Relaxed structures from a DFT study of SiH3SiH2SiH2 adsorbed on Si-terminated TaSi2(10-12) precovered with 3.9 N(CH3)2 per nm²

They can include metastable forms and reference structures, such as a clean host or a free molecule. Learned potentials proposed many of the starting structures, and made any amorphous part.

A slab (C12H43N6Si63Ta27), relaxed in rev-vdW-DF2 with the first 45 atoms held:
151
Lattice="14.3049 0 0 -4.6427 10.6756 0 0 0 25" pbc="T T F"
Si 10.787 1.638 6
Si 6.519 2.264 6.038
Si -0.298 5.197 6
Si 9.74 5.822 6.038
Si 2.923 8.755 6
Si -1.344 9.381 6.038
Si 13.721 0.529 6.488
Si 2.636 4.087 6.488
Si 5.857 7.646 6.488
Ta 8.317 0.564 6.88
Si 4.068 1.101 6.86
Ta 11.538 4.123 6.88
Si 7.289 4.66 6.86
Ta 0.454 7.681 6.88
Si 10.509 8.218 6.86
Ta 0.257 3.004 7.31
Ta 3.478 6.563 7.31
Ta 6.698 10.121 7.31
Ta 1.67 0.107 7.74
Ta 4.891 3.665 7.74
Ta 8.112 7.224 7.74
Si 9.069 3.049 7.759
Si -2.015 6.607 7.759
Si 1.205 10.166 7.759
Si 12.182 1.921 8.132
Si 1.098 5.48 8.132
Si 4.319 9.038 8.132
Si 6.761 2.045 8.581
Si 2.493 2.671 8.62
Si 9.981 5.604 8.581
Si 5.714 6.229 8.62
Si -1.103 9.162 8.581
Si 8.935 9.788 8.62
Si 9.695 0.936 9.069
Si -1.389 4.494 9.069
Si 1.831 8.053 9.069
Si 0.042 1.508 9.442
Si 3.263 5.067 9.442
Si 6.483 8.625 9.442
Ta 4.291 0.971 9.461
Ta 7.512 4.53 9.461
Ta 10.733 8.088 9.461
Ta 10.536 3.411 9.891
Ta -0.548 6.97 9.891
Ta 2.672 10.528 9.891
Ta 11.957 0.514 10.311
Si 5.045 3.453 10.324
Ta 0.882 4.092 10.295
Si 8.266 7.005 10.333
Ta 4.097 7.636 10.289
Si -2.806 10.579 10.324
Si 8.167 2.327 10.693
Si 11.391 5.874 10.711
Si 0.298 9.428 10.684
Si 2.724 2.447 11.202
Si 12.767 3.081 11.25
Si 1.71 6.667 11.184
Si 4.904 10.208 11.165
Si 5.883 5.994 11.275
Si 9.118 9.553 11.253
Si 5.68 1.388 11.72
Si -2.278 8.493 11.719
Si 8.875 4.904 11.758
Ta 0.285 1.439 11.959
Ta 3.472 4.977 12.023
Ta 6.679 8.546 12.005
Si 10.405 1.884 12.077
Si 2.537 9.008 12.12
Si -0.635 5.415 12.176
Ta 6.562 3.776 12.439
Ta 3.286 0.226 12.509
Ta 9.727 7.308 12.47
Ta 0.028 8.018 12.826
Ta 7.959 0.832 12.856
Si 1.115 3.835 12.877
Ta 11.157 4.396 12.856
Si 4.305 7.516 12.907
Si 12.072 0.361 12.984
Si 4.08 2.723 13.199
Si 7.336 6.342 13.188
Si -3.819 9.961 13.201
Si 0.993 10.341 13.434
Si 8.939 3.134 13.491
Si -2.205 6.744 13.461
Si 1.671 6.084 13.769
Si 5.222 9.951 13.875
Si 13.365 1.981 14.182
H 1.14 7.645 14.237
H 2.998 0.08 14.446
H 9.278 7.159 14.358
N 6.859 5.198 14.556
H 4.758 5.53 14.632
N 12.235 3.398 14.736
N 6.661 0.22 14.817
H -0.482 4.821 14.95
Si 9.669 8.648 14.906
Si -1.102 9.262 14.851
H 5.876 2.169 15.066
H 2.819 8.932 15.079
H 10.671 2.043 15.209
H 1.713 2.172 15.2
H 8.91 5.079 15.156
C 5.582 5.23 15.288
H 3.009 4.124 15.387
H 6.316 7.783 15.41
N 1.807 5.855 15.511
H 8.338 9.005 15.463
C -1.273 4.358 15.551
C 7.904 5.04 15.594
N 5.538 9.713 15.606
C 6.254 1.343 15.681
N -0.209 1.439 15.68
C 11.224 2.862 15.683
H 5.369 4.221 15.677
C 2.396 9.749 15.677
H -1.939 5.141 15.945
H -0.216 9.849 15.918
C 1.186 1.652 16.011
H 10.52 3.662 15.962
H 7.78 4.075 16.115
C 2.563 4.79 16.139
H 5.633 5.919 16.146
H 0.463 7.388 16.075
H 1.705 0.69 16.188
H 9.318 0.866 16.21
H 7.13 1.7 16.249
C 5.931 8.451 16.191
H 1.514 9.386 16.222
H 7.812 5.854 16.338
Si -2.798 8.459 16.3
H 12.452 0.353 16.404
H 5.468 1.029 16.391
H -0.803 3.832 16.404
H 3.127 10.076 16.413
C 1.12 6.635 16.526
C 9.861 0.01 16.636
H 11.706 2.502 16.605
H 5.067 7.96 16.691
C 13.409 0.751 16.756
H 1.91 4.189 16.794
H 3.37 5.203 16.775
H -2.46 7.066 16.756
H 1.284 2.245 16.943
H 6.722 8.584 16.954
H 10.765 0.386 17.143
H 9.372 10.572 17.111
H 0.497 5.977 17.162
H 1.841 7.149 17.193
H 4.596 10.234 17.434
H -2.955 9.283 17.549
H 13.237 1.405 17.639

A slab (C12H43N6Si63Ta27), relaxed in rev-vdW-DF2 with the first 45 atoms held:
151
Lattice="14.3049 0 0 -4.6427 10.6756 0 0 0 25" pbc="T T F"
Si 10.787 1.638 6
Si 6.519 2.264 6.038
Si -0.298 5.197 6
Si 9.74 5.822 6.038
Si 2.923 8.755 6
Si -1.344 9.381 6.038
Si 13.721 0.529 6.488
Si 2.636 4.087 6.488
Si 5.857 7.646 6.488
Ta 8.317 0.564 6.88
Si 4.068 1.101 6.86
Ta 11.538 4.123 6.88
Si 7.289 4.66 6.86
Ta 0.454 7.681 6.88
Si 10.509 8.218 6.86
Ta 0.257 3.004 7.31
Ta 3.478 6.563 7.31
Ta 6.698 10.121 7.31
Ta 1.67 0.107 7.74
Ta 4.891 3.665 7.74
Ta 8.112 7.224 7.74
Si 9.069 3.049 7.759
Si -2.015 6.607 7.759
Si 1.205 10.166 7.759
Si 12.182 1.921 8.132
Si 1.098 5.48 8.132
Si 4.319 9.038 8.132
Si 6.761 2.045 8.581
Si 2.493 2.671 8.62
Si 9.981 5.604 8.581
Si 5.714 6.229 8.62
Si -1.103 9.162 8.581
Si 8.935 9.788 8.62
Si 9.695 0.936 9.069
Si -1.389 4.494 9.069
Si 1.831 8.053 9.069
Si 0.042 1.508 9.442
Si 3.263 5.067 9.442
Si 6.483 8.625 9.442
Ta 4.291 0.971 9.461
Ta 7.512 4.53 9.461
Ta 10.733 8.088 9.461
Ta 10.536 3.411 9.891
Ta -0.548 6.97 9.891
Ta 2.672 10.528 9.891
Ta 11.958 0.514 10.319
Si 5.043 3.448 10.317
Ta 0.88 4.09 10.295
Si 8.272 7.006 10.332
Ta 4.097 7.637 10.286
Si -2.812 10.582 10.333
Si 8.167 2.332 10.687
Si 11.391 5.875 10.711
Si 0.3 9.428 10.689
Si 2.708 2.43 11.194
Si 1.707 6.659 11.183
Si 4.913 10.208 11.155
Si 12.762 3.083 11.258
Si 5.885 5.99 11.251
Si 9.122 9.56 11.26
Si 5.682 1.385 11.715
Si -2.269 8.491 11.721
Si 8.874 4.917 11.757
Ta 0.268 1.443 11.986
Ta 3.473 4.972 12.015
Ta 6.689 8.535 11.987
Si 10.405 1.883 12.085
Si 2.535 9.013 12.118
Si -0.637 5.419 12.176
Ta 6.561 3.781 12.415
Ta 3.302 0.214 12.515
Ta 9.721 7.32 12.483
Ta 7.955 0.838 12.832
Ta 0.046 8.017 12.834
Si 1.113 3.836 12.875
Ta 11.151 4.407 12.858
Si 4.307 7.474 12.884
Si 12.023 0.348 13.019
Si 4.065 2.723 13.173
Si 7.302 6.331 13.187
Si -3.821 9.958 13.21
Si 8.929 3.141 13.468
Si -2.203 6.75 13.46
Si 1.01 10.35 13.454
Si 1.681 6.062 13.765
Si 5.079 9.74 13.791
H 1.192 7.633 14.224
Si 13.328 1.986 14.252
H 9.283 7.205 14.394
H 3.078 0.053 14.463
N 6.827 5.159 14.539
H 4.721 5.465 14.65
N 6.661 0.35 14.806
N 12.203 3.426 14.785
H 1.765 1.853 14.941
H 5.857 2.301 14.916
H -0.449 4.785 14.947
Si -1.066 9.227 14.877
Si 9.647 8.684 14.951
H 8.884 5.106 15.117
H 2.749 9.084 15.245
H 10.512 2.226 15.326
H 2.827 3.969 15.337
C 5.555 5.143 15.283
N 1.87 5.845 15.504
N 5.473 9.338 15.478
C 6.218 1.514 15.588
H 5.348 4.118 15.626
C -1.278 4.405 15.556
C 7.886 5.037 15.568
H 4.471 7.497 15.598
H 8.317 9.01 15.557
H 11.301 0.354 15.718
C 11.127 3.035 15.738
C 1.278 1.469 15.845
N -0.167 1.573 15.761
C 2.51 10.021 15.762
H 10.483 3.909 15.923
H -1.915 5.246 15.867
H -0.139 9.774 15.939
H 1.599 0.421 15.987
H 7.799 4.071 16.095
C 2.424 4.647 16.103
H 0.846 7.597 16.108
H 7.078 1.906 16.158
H 5.621 5.784 16.173
C 4.994 8.215 16.242
H 5.412 1.231 16.291
H 7.777 5.853 16.308
Si -2.798 8.469 16.323
C 6.067 10.338 16.329
H 3.412 10.409 16.253
H -0.859 3.928 16.459
C 1.32 6.707 16.537
H 1.742 9.819 16.528
H 1.65 2.032 16.722
H 11.545 2.733 16.71
H 1.646 4.106 16.672
H 3.235 4.9 16.814
H -2.497 7.07 16.786
H 5.837 7.707 16.752
H 9.964 0.255 16.909
H 4.285 8.527 17.04
H 12.498 1.197 17.071
C 13.586 1.234 17.066
H 0.558 6.168 17.135
H 6.744 9.858 17.059
H 2.113 7.039 17.236
H 13.952 0.24 17.391
H -2.937 9.295 17.573
H -0.392 1.964 17.835

A slab (C12H43N6Si63Ta27), relaxed in rev-vdW-DF2 with the first 45 atoms held:
151
Lattice="14.3049 0 0 -4.6427 10.6756 0 0 0 25" pbc="T T F"
Si 10.787 1.638 6
Si 6.519 2.264 6.038
Si -0.298 5.197 6
Si 9.74 5.822 6.038
Si 2.923 8.755 6
Si -1.344 9.381 6.038
Si 13.721 0.529 6.488
Si 2.636 4.087 6.488
Si 5.857 7.646 6.488
Ta 8.317 0.564 6.88
Si 4.068 1.101 6.86
Ta 11.538 4.123 6.88
Si 7.289 4.66 6.86
Ta 0.454 7.681 6.88
Si 10.509 8.218 6.86
Ta 0.257 3.004 7.31
Ta 3.478 6.563 7.31
Ta 6.698 10.121 7.31
Ta 1.67 0.107 7.74
Ta 4.891 3.665 7.74
Ta 8.112 7.224 7.74
Si 9.069 3.049 7.759
Si -2.015 6.607 7.759
Si 1.205 10.166 7.759
Si 12.182 1.921 8.132
Si 1.098 5.48 8.132
Si 4.319 9.038 8.132
Si 6.761 2.045 8.581
Si 2.493 2.671 8.62
Si 9.981 5.604 8.581
Si 5.714 6.229 8.62
Si -1.103 9.162 8.581
Si 8.935 9.788 8.62
Si 9.695 0.936 9.069
Si -1.389 4.494 9.069
Si 1.831 8.053 9.069
Si 0.042 1.508 9.442
Si 3.263 5.067 9.442
Si 6.483 8.625 9.442
Ta 4.291 0.971 9.461
Ta 7.512 4.53 9.461
Ta 10.733 8.088 9.461
Ta 10.536 3.411 9.891
Ta -0.548 6.97 9.891
Ta 2.672 10.528 9.891
Ta 11.961 0.521 10.282
Si 5.024 3.464 10.307
Ta 0.866 4.072 10.284
Si 8.262 6.995 10.322
Ta 4.084 7.637 10.292
Si -2.802 10.574 10.321
Si 8.172 2.336 10.697
Si 11.393 5.895 10.701
Si 0.308 9.422 10.699
Si 12.787 3.083 11.141
Si 1.699 6.618 11.143
Si 4.923 10.2 11.147
Si 5.921 6.029 11.216
Si 9.117 9.536 11.242
Si 2.672 2.458 11.34
Si 5.679 1.378 11.712
Si -2.231 8.439 11.699
Si 8.866 4.907 11.767
Ta 0.259 1.414 12.004
Ta 3.509 4.972 11.988
Ta 6.705 8.518 12.036
Si -0.645 5.417 12.193
Si 2.564 9.007 12.171
Si 10.363 1.913 12.279
Ta 6.498 3.805 12.365
Ta 9.74 7.305 12.438
Ta 3.313 0.151 12.477
Ta 7.968 0.857 12.812
Ta 11.19 4.405 12.776
Si 12.21 0.353 12.868
Si 1.147 3.91 12.921
Si 4.348 7.511 12.906
Ta 0.065 8.001 12.873
Si 7.238 6.223 13.245
Si -3.774 9.884 13.186
Si 4.102 2.74 13.347
Si 1.062 10.378 13.439
Si -2.199 6.732 13.502
Si 8.719 3.292 13.668
Si 12.922 2.679 13.75
Si 2.093 6.493 13.766
Si 5.344 10.133 13.804
H 3.042 0.18 14.351
H 9.309 7.042 14.35
H 0.285 8.074 14.711
N 6.77 0.265 14.803
Si -0.974 9.368 14.838
Si 9.802 8.495 14.901
H 1.911 1.674 14.997
N 3.675 2.828 15.048
H 11.091 3.954 15.008
H 2.817 8.95 14.989
H 6.121 2.239 15.121
N 8.99 3.933 15.281
H 4.972 4.448 15.387
H 13.12 0.326 15.517
N 13.167 2.423 15.475
N 2.349 6.385 15.514
H 4.428 6.76 15.541
N 5.671 10.113 15.534
H 8.534 8.893 15.568
C 2.545 9.795 15.63
C 6.43 1.372 15.707
H 9.602 1.417 15.694
C 2.591 2.142 15.718
C 10.307 4.332 15.715
H 6.367 8.134 15.72
H -1.191 4.499 15.824
H 10.41 5.428 15.825
C 4.315 3.764 15.944
H 6.975 4.098 15.852
H 0.292 6.092 15.867
H -0.12 10.084 15.852
C 13.511 1.165 16.106
H 0.296 1.021 16.233
C 7.971 4.359 16.218
C 3.556 6.786 16.212
H 3.408 10.074 16.239
C 10.078 0.642 16.314
H 7.324 1.635 16.293
H 2.007 2.876 16.303
C -0.902 3.567 16.334
Si -2.63 8.478 16.257
C 6.135 9.008 16.346
H 1.721 9.492 16.299
H 5.62 1.08 16.398
H 2.952 1.368 16.428
H 7.992 5.46 16.358
C 1.207 6.356 16.411
H 3.543 4.355 16.455
H 0.165 3.656 16.613
H 3.464 7.806 16.622
H 11.023 1.055 16.707
H 4.911 3.249 16.725
H 10.575 3.864 16.685
H -2.171 7.159 16.816
H 1.04 7.339 16.9
H 7.043 9.281 16.916
H 13.061 1.111 17.115
H 3.767 6.127 17.073
H 5.366 8.715 17.09
H 9.424 0.441 17.188
H 8.13 3.89 17.211
H 1.363 5.612 17.215
H -1.483 3.486 17.273
H -2.889 9.392 17.429

A slab (C12H36N6Si60Ta27), relaxed in rev-vdW-DF2 with the first 45 atoms held:
141
Lattice="14.3049 0 0 -4.6427 10.6756 0 0 0 25" pbc="T T F"
Si 10.787 1.638 6
Si 6.519 2.264 6.038
Si -0.298 5.197 6
Si 9.74 5.822 6.038
Si 2.923 8.755 6
Si -1.344 9.381 6.038
Si 13.721 0.529 6.488
Si 2.636 4.087 6.488
Si 5.857 7.646 6.488
Ta 8.317 0.564 6.88
Si 4.068 1.101 6.86
Ta 11.538 4.123 6.88
Si 7.289 4.66 6.86
Ta 0.454 7.681 6.88
Si 10.509 8.218 6.86
Ta 0.257 3.004 7.31
Ta 3.478 6.563 7.31
Ta 6.698 10.121 7.31
Ta 1.67 0.107 7.74
Ta 4.891 3.665 7.74
Ta 8.112 7.224 7.74
Si 9.069 3.049 7.759
Si -2.015 6.607 7.759
Si 1.205 10.166 7.759
Si 12.182 1.921 8.132
Si 1.098 5.48 8.132
Si 4.319 9.038 8.132
Si 6.761 2.045 8.581
Si 2.493 2.671 8.62
Si 9.981 5.604 8.581
Si 5.714 6.229 8.62
Si -1.103 9.162 8.581
Si 8.935 9.788 8.62
Si 9.695 0.936 9.069
Si -1.389 4.494 9.069
Si 1.831 8.053 9.069
Si 0.042 1.508 9.442
Si 3.263 5.067 9.442
Si 6.483 8.625 9.442
Ta 4.291 0.971 9.461
Ta 7.512 4.53 9.461
Ta 10.733 8.088 9.461
Ta 10.536 3.411 9.891
Ta -0.548 6.97 9.891
Ta 2.672 10.528 9.891
Ta 11.952 0.523 10.287
Si 5.039 3.471 10.304
Ta 0.861 4.082 10.287
Si 8.275 6.997 10.312
Ta 4.093 7.638 10.292
Si -2.832 10.548 10.294
Si 8.18 2.319 10.713
Si 11.404 5.892 10.702
Si 0.323 9.434 10.684
Si 12.791 3.08 11.152
Si 5.925 6.044 11.249
Si 1.694 6.624 11.157
Si 4.915 10.198 11.159
Si 2.659 2.482 11.301
Si 9.124 9.572 11.264
Si 5.676 1.351 11.745
Si -2.223 8.455 11.727
Si 8.895 4.909 11.755
Ta 0.29 1.392 12.004
Ta 3.521 4.994 11.988
Ta 6.727 8.528 12.025
Si -0.695 5.444 12.209
Si 2.5 9.03 12.182
Ta 3.289 0.208 12.327
Si 10.352 1.925 12.293
Ta 6.526 3.81 12.346
Ta 9.752 7.339 12.392
Ta 11.205 4.435 12.795
Ta 0.062 7.967 12.768
Si 12.193 0.362 12.882
Ta 7.935 0.836 12.854
Si 1.165 3.941 12.921
Si 4.323 7.542 12.901
Si 4.137 2.756 13.246
Si 7.351 6.229 13.217
Si -3.719 9.78 13.215
Si 0.896 10.321 13.537
Si -2.182 6.842 13.63
Si 12.977 2.679 13.744
Si 8.723 3.284 13.678
Si 2.074 6.588 13.814
Si 5.246 9.998 13.79
N 6.699 0.285 14.824
H 3.123 0.499 14.853
N 3.741 2.525 14.928
H 11.101 3.911 15.029
H 2.675 8.938 15.083
H 6.126 2.292 15.172
N 8.996 3.895 15.302
C 2.954 1.428 15.436
H 1.872 1.644 15.39
H 6.587 7.983 15.402
H 13.429 0.332 15.456
N -1.04 2.434 15.463
H 4.499 4.397 15.451
N 2.406 6.532 15.544
H 4.515 6.591 15.491
N 5.645 9.862 15.491
C 6.415 1.406 15.736
C 10.318 4.285 15.74
C 2.401 9.807 15.688
H 6.969 4.132 15.827
H -1.002 4.523 15.756
H 9.431 1.075 15.859
C 3.867 3.607 15.878
H 10.422 5.38 15.854
H 0.337 6.58 15.946
C 13.6 1.188 16.125
H 2.886 4.053 16.127
C 6.519 8.857 16.065
C 7.969 4.359 16.216
C 3.685 6.707 16.203
H 7.549 9.235 16.221
C 10.097 0.347 16.348
H 7.328 1.624 16.312
C -0.72 3.594 16.276
H 8.025 5.458 16.349
H 1.529 9.545 16.315
H 3.24 10.07 16.341
H 5.61 1.14 16.445
H 0.352 1.16 16.452
H 3.227 1.198 16.485
H 0.368 3.646 16.488
C 1.297 6.571 16.484
H 11.05 0.865 16.554
H 10.591 3.805 16.703
H 3.766 7.716 16.653
H 4.335 3.246 16.817
H 12.985 1.052 17.034
H 3.822 5.975 17.021
H 6.131 8.522 17.047
H 1.341 7.478 17.119
H -1.249 3.56 17.248
H 8.089 3.89 17.213
H 1.319 5.696 17.162
H 9.658 0.056 17.323
